Simulation summary

β-Si3N4(0001) with 6.0 OH and 6.0 NH per nm², etch step (*N)2(*NH)Si(OH) + H2O(g) → (*N)(*NH)Si(OH)2 + *NH (H2O breaking the Si-N back bond (to *N), with a neighbouring group of the surface as the proton's relay), 1.50 nm² cell; r2SCAN+rVV10 (remark: the surface is metastable, as it has a lower form); vibrational zero-point correction to ΔE_ads of the unreacted molecule 0.1 eV; ZPE correction to the reaction energy (separated reactants → product) 0.11 eV
α-cristobalite SiO2(101) with 4.9 single silanols per nm², reaction O-ZrCl(OH)2* + H2O → O-Zr(OH)3* + HCl (co-reactant's ligand exchange; following O-H* + ZrCl4 → O-ZrCl3* + HCl and then O-ZrCl3* + H2O → O-ZrCl2(OH)* + HCl and then O-ZrCl2(OH)* + H2O → O-ZrCl(OH)2* + HCl; the grafted Zr is bonded to one O and one OH of the surface), 1.63 nm² cell; r2SCAN+rVV10; ΔZPE_ads (pre-reaction state) 0.09 eV; zero-point vibrational energy (ZPVE) correction to the energy of reaction, from separated reactants to separated products -0.10 eV
(111) surface of silicon with every outermost atom terminated by a single hydrogen atom, etch step (*Si)3SiBr + HCl(g) → (*Si)2SiBrCl + *SiH (HCl breaking the Si-Si back bond), computational cell spanning 1.15 nm² in the surface plane; r2SCAN+rVV10; vibrational zero-point correction to ΔE_ads of the unreacted molecule 0.03 eV